We ran r2SCAN+rVV10 on C$_{12}$H$_8$CuN$_4$S$_2$ (space group C2/c, no. 15) and found that its hull distance is 237 meV per atom, its cohesive energy is 5.15 eV atom⁻¹ and its theoretical density is 1.80 g/cm^3. We ran r2SCAN meta-GGA on Y3Pd2Au (space group P21/m) and found that its avg. Bader charge (Y) is 1.67 e, its avg. Bader charge (Pd) is -1.63 e and its avg. Bader charge (Au) is -1.76 e. We ran r2SCAN+rVV10 on C13H18Cl2FeN4O (space group P1) and found that its effective electron mass at 15° to the [101] direction is 19 m0 and its electron effective mass m* along a direction tilted 16° from the reciprocal axis b* is 48 m0. We ran r2SCAN+rVV10 on RbMnThS$_3$ (space group Cmcm, no. 63) and found that its magnitude of C$_Q$(Mn) is 43.6 MHz, its maximum manganese nuclear quadrupole resonance (NQR) frequency is 11.7 MHz, its electric field gradient (EFG) V$_{zz}$ at thorium nuclei is 18.7 ×10²¹ V/m², its electric field gradient asymmetry η at the thorium nucleus is 0.58, its magnitude of C$_Q$(Th) is 1409 MHz and its maximum thorium nuclear quadrupole resonance (NQR) frequency is 399 MHz.